DFT results

r²SCAN run on cesium copper sulfide CsCu3S2 [P-3m1] finished: optical dielectric constant calculated with r2SCAN = 5.00